Crystal; Symmetry; System; Theory; Remark; Result
cubic PtNa₂H₆; Fm3̄m, no. 225; Ptᵢ defect; r²SCAN with HSE06 band edges; -; "unpaired electrons (charge +3) 1; unpaired electrons (charge +2) 2; unpaired electrons (charge +1) 1; unpaired electrons (charge 0) 0.00; unpaired electrons (charge -1) 1; unpaired electrons (charge -2) 0.00"
Cu2SiS3; Cmc21; S vacancy, site 8b at 0.16 0.18 0.38, in the growth that favours it most; r²SCAN with HSE06 band edges; further charges may be stable; "formation energy with Fermi level at valence band top (charge 0) 1.69 eV; formation energy with Fermi level at valence band top (charge -1) 3.33 eV; formation energy with Fermi level at valence band top (charge -2) 5.08 eV; formation energy with Fermi level at valence band top (charge -3) 7.90 eV; formation energy with Fermi level at valence band top (charge -4) 10.10 eV"